Relaxed structures from a DFT study of the etch step *Ga + *NH + HF(g) + NH3(g) → *Ga-F + *NH-H + NH3(g) (HF splitting its H-F bond over Ga and NH, with NH3 as the proton's relay) on GaN(10-10), with one NH2 on each top Ga and one H on each top N

They can include metastable forms, forms that only their symmetry keeps from distorting, and reference structures, such as a clean host or a free molecule. Many lattices were held, and may come from another functional. Learned potentials proposed many of the starting structures, and made any amorphous part.

A slab (1 F, 48 Ga, 40 H and 61 N atoms), relaxed in r2SCAN+rVV10 with the first 72 atoms held:
150
Lattice="10.8451 0 0 -4.9375 9.0948 0 0 0 30" pbc="T T F"
H 2.153 0.94 6
H 4.947 2.454 6.001
H 7.739 3.969 6
H -0.313 5.485 6.001
H 2.476 7.003 6
H 5.271 8.517 6.001
H 4.32 0.944 6.148
H 7.113 2.458 6.148
H -0.94 3.975 6.149
H 1.854 5.49 6.149
H 4.644 7.007 6.148
H -3.407 8.523 6.148
N 1.445 0.383 6.471
N 4.237 1.899 6.471
N 7.03 3.414 6.471
N -1.023 4.93 6.472
N 1.769 6.446 6.472
N 4.561 7.962 6.471
H 8.385 1.216 7.479
H 0.332 2.733 7.479
H 3.125 4.248 7.479
H 5.918 5.764 7.479
H -2.135 7.279 7.479
H 0.656 8.796 7.479
Ga 1.394 0.711 8.309
Ga 4.186 2.227 8.309
Ga 6.979 3.743 8.309
Ga -1.074 5.258 8.309
Ga 1.718 6.775 8.31
Ga 4.51 8.29 8.309
N 8.537 0.934 8.448
N 0.484 2.45 8.448
N 3.276 3.966 8.448
N 6.068 5.481 8.448
N -1.985 6.997 8.448
N 0.807 8.513 8.448
Ga 6.809 0.778 9.312
N 3.084 0.95 9.274
Ga -1.244 2.294 9.312
N 5.876 2.466 9.274
Ga 1.548 3.81 9.312
N 8.668 3.982 9.274
Ga 4.341 5.326 9.312
N 0.615 5.498 9.275
Ga -3.712 6.841 9.312
N 3.407 7.013 9.274
Ga -0.92 8.357 9.312
N 6.199 8.529 9.274
N 7.122 0.198 11.127
Ga 2.79 1.514 11.105
N -0.93 1.714 11.127
Ga 5.582 3.03 11.106
N 1.862 3.23 11.127
Ga 8.374 4.546 11.106
N 4.654 4.745 11.127
Ga 0.321 6.062 11.106
N -3.399 6.261 11.127
Ga 3.113 7.577 11.106
N -0.607 7.777 11.128
Ga 5.905 9.093 11.105
Ga 5.421 0.001 12.048
N 1.697 0.198 12.031
Ga 8.213 1.517 12.047
N 4.489 1.714 12.031
Ga 0.16 3.033 12.048
N 7.282 3.229 12.032
Ga 2.952 4.549 12.048
N -0.771 4.745 12.031
Ga 5.745 6.064 12.048
N 2.021 6.261 12.031
Ga -2.309 7.58 12.048
N 4.813 7.777 12.031
Ga 1.397 0.758 13.865
N 8.515 0.955 13.878
Ga 4.186 2.278 13.865
N 0.463 2.471 13.878
Ga 6.979 3.791 13.867
N 3.255 3.99 13.878
Ga -1.073 5.307 13.867
N 6.047 5.503 13.883
Ga 1.714 6.825 13.867
N -2.006 7.019 13.881
Ga 4.51 8.336 13.864
N 0.784 8.537 13.882
Ga 6.815 0.76 14.806
N 3.098 0.957 14.787
Ga 9.606 2.274 14.8
N 5.886 2.475 14.793
Ga 1.553 3.794 14.799
N -2.165 3.99 14.794
Ga 4.345 5.306 14.807
N 0.622 5.508 14.8
Ga 7.142 6.818 14.81
N 3.416 7.021 14.789
Ga -0.914 8.334 14.812
N -4.632 8.532 14.785
Ga 10.832 0.018 16.602
N 7.109 0.204 16.638
Ga 2.782 1.543 16.602
N 9.9 1.711 16.627
Ga 5.569 3.057 16.612
N 1.855 3.236 16.623
Ga -2.468 4.562 16.619
N 4.636 4.748 16.641
Ga 0.309 6.083 16.628
N 7.444 6.256 16.648
Ga 3.103 7.604 16.608
N -0.623 7.776 16.647
N 1.709 0.187 17.478
N 4.501 1.702 17.497
N 7.298 3.206 17.496
N -0.746 4.712 17.509
N 2.035 6.255 17.499
N 4.833 7.751 17.478
Ga 8.223 1.479 17.599
Ga 0.179 2.981 17.591
Ga 2.942 4.522 17.606
Ga 5.753 6.029 17.592
Ga -2.312 7.56 17.615
Ga 0.488 9.062 17.611
H 1.546 0.567 18.417
H 4.321 2.056 18.442
H 7.103 3.593 18.423
H 1.846 6.632 18.437
H 4.643 8.133 18.413
H -0.917 4.954 18.491
N 8.557 0.769 19.319
N 0.547 2.307 19.324
N 3.212 3.943 19.388
N 5.964 5.405 19.375
N -2.023 7.231 19.437
N 0.806 8.448 19.37
H -0.094 1.538 19.513
H 2.556 3.182 19.585
H -0.039 7.929 19.643
H 7.828 0.142 19.653
H 5.059 5.058 19.699
H -2.038 6.281 19.796
H 5.797 0.122 20.036
H 0.321 3.008 20.028
H 6.257 6.164 19.986
H 8.824 1.406 20.059
H 2.968 4.669 20.059
H -2.56 7.817 20.066
F -1.398 4.404 20.438
H 6.699 4.051 20.467
H 7.143 2.464 20.718
H 8.557 3.931 20.752
N 7.29 3.416 21.041
H 6.997 3.475 22.009

A slab (1 F, 48 Ga, 37 H and 60 N atoms), relaxed in r2SCAN+rVV10 with the first 72 atoms held:
146
Lattice="10.8451 0 0 -4.9375 9.0948 0 0 0 30" pbc="T T F"
H 2.153 0.94 6
H 4.947 2.454 6.001
H 7.739 3.969 6
H -0.313 5.485 6.001
H 2.476 7.003 6
H 5.271 8.517 6.001
H 4.32 0.944 6.148
H 7.113 2.458 6.148
H -0.94 3.975 6.149
H 1.854 5.49 6.149
H 4.644 7.007 6.148
H -3.407 8.523 6.148
N 1.445 0.383 6.471
N 4.237 1.899 6.471
N 7.03 3.414 6.471
N -1.023 4.93 6.472
N 1.769 6.446 6.472
N 4.561 7.962 6.471
H 8.385 1.216 7.479
H 0.332 2.733 7.479
H 3.125 4.248 7.479
H 5.918 5.764 7.479
H -2.135 7.279 7.479
H 0.656 8.796 7.479
Ga 1.394 0.711 8.309
Ga 4.186 2.227 8.309
Ga 6.979 3.743 8.309
Ga -1.074 5.258 8.309
Ga 1.718 6.775 8.31
Ga 4.51 8.29 8.309
N 8.537 0.934 8.448
N 0.484 2.45 8.448
N 3.276 3.966 8.448
N 6.068 5.481 8.448
N -1.985 6.997 8.448
N 0.807 8.513 8.448
Ga 6.809 0.778 9.312
N 3.084 0.95 9.274
Ga -1.244 2.294 9.312
N 5.876 2.466 9.274
Ga 1.548 3.81 9.312
N 8.668 3.982 9.274
Ga 4.341 5.326 9.312
N 0.615 5.498 9.275
Ga -3.712 6.841 9.312
N 3.407 7.013 9.274
Ga -0.92 8.357 9.312
N 6.199 8.529 9.274
N 7.122 0.198 11.127
Ga 2.79 1.514 11.105
N -0.93 1.714 11.127
Ga 5.582 3.03 11.106
N 1.862 3.23 11.127
Ga 8.374 4.546 11.106
N 4.654 4.745 11.127
Ga 0.321 6.062 11.106
N -3.399 6.261 11.127
Ga 3.113 7.577 11.106
N -0.607 7.777 11.128
Ga 5.905 9.093 11.105
Ga 5.421 0.001 12.048
N 1.697 0.198 12.031
Ga 8.213 1.517 12.047
N 4.489 1.714 12.031
Ga 0.16 3.033 12.048
N 7.282 3.229 12.032
Ga 2.952 4.549 12.048
N -0.771 4.745 12.031
Ga 5.745 6.064 12.048
N 2.021 6.261 12.031
Ga -2.309 7.58 12.048
N 4.813 7.777 12.031
Ga 1.398 0.752 13.871
N 8.507 0.943 13.869
Ga 4.19 2.264 13.87
N 0.465 2.466 13.873
Ga 6.958 3.797 13.857
N 3.274 3.984 13.869
Ga -1.076 5.315 13.856
N 6.058 5.525 13.9
Ga 1.724 6.84 13.855
N -2.006 7.024 13.895
Ga 4.514 8.332 13.866
N 0.767 8.536 13.897
N 8.663 3.992 14.749
N 0.643 5.505 14.738
Ga 6.812 0.754 14.814
N 3.097 0.942 14.809
Ga 9.59 2.277 14.769
N 5.886 2.471 14.794
Ga 1.568 3.793 14.77
Ga 4.351 5.307 14.812
N 3.42 7.022 14.796
N -4.632 8.535 14.805
Ga -3.684 6.835 14.86
Ga -0.923 8.314 14.866
Ga 10.77 0.028 16.6
N 7.1 0.196 16.643
Ga 2.795 1.581 16.602
N 9.854 1.72 16.587
Ga 5.566 3.041 16.62
N 1.867 3.266 16.595
Ga 8.354 4.536 16.566
N 4.653 4.745 16.639
Ga 0.383 6.052 16.556
Ga 3.103 7.604 16.619
N -3.373 6.287 16.72
N -0.603 7.718 16.712
N -0.734 4.704 17.345
N 4.506 1.675 17.505
Ga 0.144 3.016 17.491
N 7.291 3.213 17.492
N 2.059 6.235 17.496
N 4.83 7.747 17.507
N 1.487 0.546 17.588
Ga 8.203 1.491 17.597
Ga 2.964 4.514 17.606
Ga 5.755 6.018 17.627
Ga 0.488 9.039 17.658
Ga -1.997 7.055 17.922
H -2.939 9 18.206
H 1.19 1.2 18.348
H -0.886 4.968 18.345
H 4.312 2.034 18.448
H 7.092 3.607 18.421
H 1.845 6.63 18.423
H 4.67 8.117 18.449
F -1.867 8.506 19.155
N 8.595 0.889 19.345
N 0.384 2.51 19.299
N 3.249 3.842 19.347
N 6.008 5.291 19.349
N -1.834 5.918 19.445
N 0.987 8.399 19.373
H -2.666 5.333 19.546
H 8.002 0.103 19.601
H -0.353 1.878 19.61
H 2.538 3.146 19.577
H 5.227 4.688 19.61
H 0.164 7.96 19.782
H 0.411 3.293 19.946
H 6.112 0.083 20
H 8.451 1.595 20.062
H 3.176 4.553 20.069
H 6.141 5.963 20.098
H -1.802 6.505 20.273

A slab (1 F, 48 Ga, 37 H and 60 N atoms), relaxed in r2SCAN+rVV10 with the first 72 atoms held:
146
Lattice="10.8451 0 0 -4.9375 9.0948 0 0 0 30" pbc="T T F"
H 2.153 0.94 6
H 4.947 2.454 6.001
H 7.739 3.969 6
H -0.313 5.485 6.001
H 2.476 7.003 6
H 5.271 8.517 6.001
H 4.32 0.944 6.148
H 7.113 2.458 6.148
H -0.94 3.975 6.149
H 1.854 5.49 6.149
H 4.644 7.007 6.148
H -3.407 8.523 6.148
N 1.445 0.383 6.471
N 4.237 1.899 6.471
N 7.03 3.414 6.471
N -1.023 4.93 6.472
N 1.769 6.446 6.472
N 4.561 7.962 6.471
H 8.385 1.216 7.479
H 0.332 2.733 7.479
H 3.125 4.248 7.479
H 5.918 5.764 7.479
H -2.135 7.279 7.479
H 0.656 8.796 7.479
Ga 1.394 0.711 8.309
Ga 4.186 2.227 8.309
Ga 6.979 3.743 8.309
Ga -1.074 5.258 8.309
Ga 1.718 6.775 8.31
Ga 4.51 8.29 8.309
N 8.537 0.934 8.448
N 0.484 2.45 8.448
N 3.276 3.966 8.448
N 6.068 5.481 8.448
N -1.985 6.997 8.448
N 0.807 8.513 8.448
Ga 6.809 0.778 9.312
N 3.084 0.95 9.274
Ga -1.244 2.294 9.312
N 5.876 2.466 9.274
Ga 1.548 3.81 9.312
N 8.668 3.982 9.274
Ga 4.341 5.326 9.312
N 0.615 5.498 9.275
Ga -3.712 6.841 9.312
N 3.407 7.013 9.274
Ga -0.92 8.357 9.312
N 6.199 8.529 9.274
N 7.122 0.198 11.127
Ga 2.79 1.514 11.105
N -0.93 1.714 11.127
Ga 5.582 3.03 11.106
N 1.862 3.23 11.127
Ga 8.374 4.546 11.106
N 4.654 4.745 11.127
Ga 0.321 6.062 11.106
N -3.399 6.261 11.127
Ga 3.113 7.577 11.106
N -0.607 7.777 11.128
Ga 5.905 9.093 11.105
Ga 5.421 0.001 12.048
N 1.697 0.198 12.031
Ga 8.213 1.517 12.047
N 4.489 1.714 12.031
Ga 0.16 3.033 12.048
N 7.282 3.229 12.032
Ga 2.952 4.549 12.048
N -0.771 4.745 12.031
Ga 5.745 6.064 12.048
N 2.021 6.261 12.031
Ga -2.309 7.58 12.048
N 4.813 7.777 12.031
Ga 1.398 0.753 13.871
N 8.508 0.936 13.869
Ga 4.19 2.272 13.866
N 0.468 2.467 13.873
Ga 6.958 3.796 13.851
N 3.269 3.99 13.872
Ga -1.075 5.315 13.856
N 6.057 5.523 13.896
Ga 1.723 6.842 13.858
N -2.005 7.024 13.892
Ga 4.521 8.329 13.87
N 0.765 8.537 13.901
N 8.671 3.976 14.726
Ga 6.813 0.753 14.816
N 3.097 0.95 14.799
Ga 9.593 2.268 14.765
N 5.887 2.472 14.79
Ga 1.562 3.802 14.777
Ga 4.353 5.311 14.816
N 0.635 5.519 14.757
N 3.42 7.024 14.798
N -4.622 8.532 14.816
Ga -3.679 6.822 14.861
Ga -0.933 8.323 14.862
Ga 8.351 4.49 16.542
Ga 10.791 0.044 16.612
Ga 2.813 1.587 16.59
N 9.853 1.717 16.587
Ga 5.574 3.066 16.61
N 1.863 3.264 16.597
N 4.65 4.763 16.642
Ga 0.348 6.074 16.574
Ga 3.121 7.598 16.624
N 7.102 0.183 16.65
N -3.362 6.218 16.691
N -0.656 7.759 16.732
N -0.752 4.693 17.34
N 4.509 1.707 17.485
Ga 0.143 3.015 17.493
N 7.295 3.189 17.485
N 2.04 6.25 17.502
N 4.85 7.746 17.506
N 1.54 0.566 17.607
Ga 8.204 1.482 17.605
Ga 2.964 4.52 17.601
Ga 0.481 9.073 17.626
Ga 5.787 6.02 17.659
Ga -2.068 7.008 17.92
H -3.183 8.865 18.22
H -0.922 4.948 18.338
H 1.262 1.23 18.365
H 4.32 2.079 18.425
H 7.097 3.638 18.398
H 1.839 6.617 18.438
H 4.725 8.107 18.457
F -3.415 7.634 19.12
N 0.384 2.522 19.305
N 3.225 3.837 19.338
N 6.076 5.173 19.307
N 8.611 0.894 19.355
N -1.218 6.257 19.45
N 0.811 8.598 19.43
H 8.088 0.067 19.628
H -0.332 1.857 19.601
H 2.457 3.215 19.593
H 5.301 4.601 19.63
H -0.251 6.529 19.598
H 6.193 0.279 19.914
H 0.348 3.309 19.947
H -0.064 8.441 19.925
H 6.374 5.795 20.047
H 8.428 1.591 20.072
H 3.272 4.544 20.066
H -1.742 6.496 20.284

A slab (1 F, 48 Ga, 37 H and 60 N atoms), relaxed in r2SCAN+rVV10 with the first 72 atoms held:
146
Lattice="10.8451 0 0 -4.9375 9.0948 0 0 0 30" pbc="T T F"
H 2.153 0.94 6
H 4.947 2.454 6.001
H 7.739 3.969 6
H -0.313 5.485 6.001
H 2.476 7.003 6
H 5.271 8.517 6.001
H 4.32 0.944 6.148
H 7.113 2.458 6.148
H -0.94 3.975 6.149
H 1.854 5.49 6.149
H 4.644 7.007 6.148
H -3.407 8.523 6.148
N 1.445 0.383 6.471
N 4.237 1.899 6.471
N 7.03 3.414 6.471
N -1.023 4.93 6.472
N 1.769 6.446 6.472
N 4.561 7.962 6.471
H 8.385 1.216 7.479
H 0.332 2.733 7.479
H 3.125 4.248 7.479
H 5.918 5.764 7.479
H -2.135 7.279 7.479
H 0.656 8.796 7.479
Ga 1.394 0.711 8.309
Ga 4.186 2.227 8.309
Ga 6.979 3.743 8.309
Ga -1.074 5.258 8.309
Ga 1.718 6.775 8.31
Ga 4.51 8.29 8.309
N 8.537 0.934 8.448
N 0.484 2.45 8.448
N 3.276 3.966 8.448
N 6.068 5.481 8.448
N -1.985 6.997 8.448
N 0.807 8.513 8.448
Ga 6.809 0.778 9.312
N 3.084 0.95 9.274
Ga -1.244 2.294 9.312
N 5.876 2.466 9.274
Ga 1.548 3.81 9.312
N 8.668 3.982 9.274
Ga 4.341 5.326 9.312
N 0.615 5.498 9.275
Ga -3.712 6.841 9.312
N 3.407 7.013 9.274
Ga -0.92 8.357 9.312
N 6.199 8.529 9.274
N 7.122 0.198 11.127
Ga 2.79 1.514 11.105
N -0.93 1.714 11.127
Ga 5.582 3.03 11.106
N 1.862 3.23 11.127
Ga 8.374 4.546 11.106
N 4.654 4.745 11.127
Ga 0.321 6.062 11.106
N -3.399 6.261 11.127
Ga 3.113 7.577 11.106
N -0.607 7.777 11.128
Ga 5.905 9.093 11.105
Ga 5.421 0.001 12.048
N 1.697 0.198 12.031
Ga 8.213 1.517 12.047
N 4.489 1.714 12.031
Ga 0.16 3.033 12.048
N 7.282 3.229 12.032
Ga 2.952 4.549 12.048
N -0.771 4.745 12.031
Ga 5.745 6.064 12.048
N 2.021 6.261 12.031
Ga -2.309 7.58 12.048
N 4.813 7.777 12.031
Ga 1.397 0.752 13.871
N 8.507 0.943 13.869
Ga 4.19 2.264 13.869
N 0.465 2.466 13.873
Ga 6.958 3.797 13.856
N 3.274 3.984 13.869
Ga -1.076 5.315 13.856
N 6.057 5.525 13.9
Ga 1.724 6.84 13.855
N -2.006 7.024 13.895
Ga 4.514 8.332 13.866
N 0.767 8.536 13.898
N 8.663 3.992 14.749
N 0.643 5.505 14.738
Ga 6.812 0.754 14.814
N 3.097 0.942 14.809
Ga 9.59 2.277 14.769
N 5.886 2.472 14.794
Ga 1.568 3.794 14.77
Ga 4.351 5.307 14.812
N 3.42 7.022 14.796
N -4.632 8.535 14.805
Ga -3.684 6.834 14.86
Ga -0.923 8.314 14.867
Ga 10.77 0.028 16.599
N 7.1 0.196 16.644
Ga 2.794 1.581 16.601
N 9.854 1.72 16.586
Ga 5.566 3.042 16.62
N 1.866 3.267 16.595
Ga 8.354 4.535 16.565
N 4.652 4.745 16.639
Ga 0.383 6.052 16.556
Ga 3.103 7.603 16.619
N -3.373 6.287 16.72
N -0.603 7.719 16.713
N -0.734 4.703 17.344
N 4.505 1.676 17.504
Ga 0.144 3.017 17.491
N 7.291 3.213 17.492
N 2.058 6.236 17.496
N 4.83 7.747 17.506
N 1.487 0.546 17.588
Ga 8.203 1.491 17.597
Ga 2.963 4.515 17.606
Ga 5.755 6.018 17.626
Ga 0.488 9.04 17.658
Ga -1.997 7.054 17.923
H -2.939 9 18.206
H 1.19 1.201 18.348
H -0.888 4.967 18.344
H 4.312 2.034 18.447
H 7.092 3.608 18.421
H 1.842 6.63 18.422
H 4.671 8.117 18.449
F -1.87 8.503 19.157
N 8.6 0.891 19.344
N 0.385 2.513 19.299
N 3.248 3.842 19.347
N 6.008 5.293 19.349
N -1.836 5.914 19.444
N 0.982 8.401 19.374
H -2.671 5.334 19.545
H 8.015 0.099 19.602
H -0.351 1.88 19.61
H 2.536 3.149 19.578
H 5.227 4.69 19.612
H 0.151 7.989 19.793
H 0.409 3.297 19.944
H 6.136 0.085 19.992
H 8.451 1.595 20.062
H 3.179 4.555 20.068
H 6.141 5.966 20.097
H -1.798 6.499 20.273

A slab (1 F, 48 Ga, 37 H and 60 N atoms), relaxed in r2SCAN+rVV10 with the first 72 atoms held:
146
Lattice="10.8451 0 0 -4.9375 9.0948 0 0 0 30" pbc="T T F"
H 2.153 0.94 6
H 4.947 2.454 6.001
H 7.739 3.969 6
H -0.313 5.485 6.001
H 2.476 7.003 6
H 5.271 8.517 6.001
H 4.32 0.944 6.148
H 7.113 2.458 6.148
H -0.94 3.975 6.149
H 1.854 5.49 6.149
H 4.644 7.007 6.148
H -3.407 8.523 6.148
N 1.445 0.383 6.471
N 4.237 1.899 6.471
N 7.03 3.414 6.471
N -1.023 4.93 6.472
N 1.769 6.446 6.472
N 4.561 7.962 6.471
H 8.385 1.216 7.479
H 0.332 2.733 7.479
H 3.125 4.248 7.479
H 5.918 5.764 7.479
H -2.135 7.279 7.479
H 0.656 8.796 7.479
Ga 1.394 0.711 8.309
Ga 4.186 2.227 8.309
Ga 6.979 3.743 8.309
Ga -1.074 5.258 8.309
Ga 1.718 6.775 8.31
Ga 4.51 8.29 8.309
N 8.537 0.934 8.448
N 0.484 2.45 8.448
N 3.276 3.966 8.448
N 6.068 5.481 8.448
N -1.985 6.997 8.448
N 0.807 8.513 8.448
Ga 6.809 0.778 9.312
N 3.084 0.95 9.274
Ga -1.244 2.294 9.312
N 5.876 2.466 9.274
Ga 1.548 3.81 9.312
N 8.668 3.982 9.274
Ga 4.341 5.326 9.312
N 0.615 5.498 9.275
Ga -3.712 6.841 9.312
N 3.407 7.013 9.274
Ga -0.92 8.357 9.312
N 6.199 8.529 9.274
N 7.122 0.198 11.127
Ga 2.79 1.514 11.105
N -0.93 1.714 11.127
Ga 5.582 3.03 11.106
N 1.862 3.23 11.127
Ga 8.374 4.546 11.106
N 4.654 4.745 11.127
Ga 0.321 6.062 11.106
N -3.399 6.261 11.127
Ga 3.113 7.577 11.106
N -0.607 7.777 11.128
Ga 5.905 9.093 11.105
Ga 5.421 0.001 12.048
N 1.697 0.198 12.031
Ga 8.213 1.517 12.047
N 4.489 1.714 12.031
Ga 0.16 3.033 12.048
N 7.282 3.229 12.032
Ga 2.952 4.549 12.048
N -0.771 4.745 12.031
Ga 5.745 6.064 12.048
N 2.021 6.261 12.031
Ga -2.309 7.58 12.048
N 4.813 7.777 12.031
Ga 1.398 0.754 13.871
N 8.505 0.936 13.868
Ga 4.192 2.272 13.864
N 0.467 2.469 13.874
Ga 6.959 3.798 13.853
N 3.271 3.99 13.872
Ga -1.075 5.316 13.855
N 6.056 5.523 13.896
Ga 1.726 6.844 13.857
N -2.007 7.024 13.893
Ga 4.519 8.329 13.869
N 0.76 8.535 13.903
N 8.671 3.98 14.733
Ga 6.809 0.753 14.816
N 3.101 0.951 14.797
Ga 9.589 2.268 14.763
N 5.887 2.474 14.792
Ga 1.563 3.804 14.774
Ga 4.353 5.311 14.817
N 0.638 5.522 14.75
N 3.42 7.024 14.8
N -4.624 8.534 14.812
Ga -3.682 6.825 14.858
Ga -0.937 8.32 14.868
Ga 8.351 4.496 16.549
Ga 10.784 0.045 16.606
N 7.089 0.184 16.645
Ga 2.824 1.591 16.585
N 9.842 1.718 16.585
Ga 5.576 3.06 16.614
N 1.869 3.266 16.593
N 4.654 4.759 16.646
Ga 0.355 6.081 16.565
Ga 3.119 7.605 16.626
N -3.373 6.222 16.689
N -0.671 7.747 16.745
N -0.738 4.696 17.327
N 4.519 1.696 17.504
Ga 0.143 3.006 17.475
N 7.295 3.195 17.488
N 2.044 6.245 17.497
N 4.846 7.752 17.509
N 1.534 0.584 17.578
Ga 8.195 1.477 17.609
Ga 2.965 4.519 17.599
Ga 0.475 9.055 17.642
Ga 5.776 6.027 17.654
Ga -2.08 6.99 17.928
H -3.171 8.89 18.195
H 1.258 1.241 18.339
H -0.773 4.978 18.321
H 4.314 2.088 18.433
H 7.105 3.626 18.406
H 1.852 6.594 18.44
H 4.692 8.13 18.452
F -3.343 7.747 19.143
N 8.549 0.841 19.347
N 0.371 2.537 19.297
N 3.254 3.825 19.331
N 6.125 5.244 19.33
N 0.855 8.49 19.401
N -1.312 6.144 19.493
H 7.828 0.164 19.605
H -0.314 1.852 19.614
H 2.478 3.217 19.596
H 5.371 4.649 19.663
H 0.326 7.669 19.682
H -2.03 5.466 19.766
H 0.34 3.324 19.937
H 6.339 5.932 20.044
H 5.641 0.101 20.114
H 8.509 1.57 20.055
H 3.314 4.534 20.056
H -1.401 6.841 20.232

A slab (1 F, 48 Ga, 37 H and 60 N atoms), relaxed in r2SCAN+rVV10 with the first 72 atoms held:
146
Lattice="10.8451 0 0 -4.9375 9.0948 0 0 0 30" pbc="T T F"
H 2.153 0.94 6
H 4.947 2.454 6.001
H 7.739 3.969 6
H -0.313 5.485 6.001
H 2.476 7.002 6
H 5.27 8.517 6.001
H 4.32 0.944 6.148
H 7.113 2.458 6.148
H -0.94 3.975 6.149
H 1.854 5.49 6.149
H 4.644 7.007 6.148
H -3.407 8.523 6.148
N 1.445 0.383 6.471
N 4.237 1.899 6.471
N 7.03 3.414 6.471
N -1.023 4.93 6.472
N 1.769 6.446 6.472
N 4.561 7.962 6.471
H 8.385 1.216 7.479
H 0.332 2.733 7.479
H 3.125 4.248 7.479
H 5.918 5.764 7.479
H -2.136 7.279 7.479
H 0.656 8.796 7.479
Ga 1.394 0.711 8.309
Ga 4.186 2.227 8.309
Ga 6.978 3.742 8.309
Ga -1.074 5.258 8.31
Ga 1.718 6.775 8.31
Ga 4.51 8.29 8.309
N 8.537 0.934 8.448
N 0.484 2.45 8.448
N 3.276 3.966 8.448
N 6.068 5.481 8.448
N -1.985 6.997 8.448
N 0.807 8.513 8.448
Ga 6.809 0.778 9.312
N 3.084 0.95 9.274
Ga -1.244 2.294 9.312
N 5.876 2.466 9.274
Ga 1.548 3.81 9.312
N 8.668 3.982 9.274
Ga 4.341 5.326 9.312
N 0.615 5.498 9.275
Ga -3.712 6.842 9.312
N 3.407 7.013 9.274
Ga -0.92 8.357 9.312
N 6.199 8.529 9.274
N 7.122 0.198 11.128
Ga 2.79 1.514 11.105
N -0.93 1.714 11.127
Ga 5.582 3.03 11.106
N 1.862 3.23 11.127
Ga 8.374 4.546 11.106
N 4.654 4.746 11.127
Ga 0.321 6.062 11.106
N -3.399 6.261 11.127
Ga 3.113 7.577 11.106
N -0.607 7.777 11.128
Ga 5.905 9.093 11.105
Ga 5.421 0.001 12.048
N 1.697 0.198 12.031
Ga 8.213 1.517 12.047
N 4.49 1.714 12.031
Ga 0.16 3.033 12.048
N 7.282 3.229 12.032
Ga 2.952 4.549 12.048
N -0.771 4.745 12.031
Ga 5.744 6.064 12.048
N 2.021 6.261 12.031
Ga -2.309 7.58 12.048
N 4.813 7.777 12.031
Ga 1.398 0.75 13.866
N 8.52 0.951 13.881
Ga 4.18 2.28 13.862
N 0.472 2.468 13.878
Ga 6.979 3.791 13.862
N 3.256 3.994 13.885
Ga -1.074 5.308 13.862
N 6.052 5.505 13.885
Ga 1.712 6.823 13.861
N -2.006 7.02 13.888
Ga 4.514 8.33 13.867
N 0.778 8.532 13.882
Ga 6.809 0.756 14.784
N 3.096 0.959 14.79
Ga -1.224 2.271 14.791
N 5.884 2.47 14.78
Ga 1.554 3.793 14.806
N -2.159 3.979 14.776
Ga 4.358 5.309 14.826
N 0.625 5.508 14.789
Ga 7.146 6.809 14.837
N 3.41 7.018 14.783
Ga -0.921 8.334 14.832
N 6.215 8.525 14.79
N 7.111 0.194 16.631
Ga 2.788 1.542 16.605
N -0.904 1.687 16.63
Ga 5.571 3.084 16.593
N 1.849 3.227 16.643
Ga -2.475 4.574 16.594
Ga 0.281 6.09 16.606
Ga 3.09 7.582 16.595
Ga -4.921 9.065 16.617
N 4.658 4.775 16.655
N -3.395 6.256 16.67
N -0.623 7.794 16.673
N 7.31 3.194 17.445
N 1.742 0.191 17.482
Ga 8.227 1.519 17.459
N 4.507 1.722 17.491
N -0.756 4.707 17.467
N 2.017 6.235 17.485
N 4.784 7.735 17.468
Ga 5.414 0.005 17.58
Ga 0.163 3.013 17.596
Ga 2.978 4.514 17.576
Ga 5.831 6.057 17.772
Ga -2.349 7.512 17.752
H 1.518 0.445 18.444
H 4.303 2.106 18.422
H 7.081 3.614 18.372
H -0.969 5.136 18.388
H 4.706 8.035 18.439
H 1.855 6.509 18.453
F 6.728 7.452 19.127
N 6.022 4.913 19.283
N -1.539 6.786 19.317
N 8.358 1.123 19.419
N 0.118 2.557 19.439
N 3.148 3.869 19.355
N 0.94 8.913 19.446
H 5.241 4.297 19.489
H 2.259 3.47 19.647
H 7.457 0.623 19.659
H 9.184 0.597 19.689
H -0.784 7.371 19.655
H 0.801 1.91 19.818
H 1.07 7.967 19.792
H 8.445 2.008 19.911
H 5.165 0.229 20.044
H 0.118 3.373 20.044
H 3.379 4.584 20.039
H -2.251 6.773 20.041
H 6.241 5.458 20.108
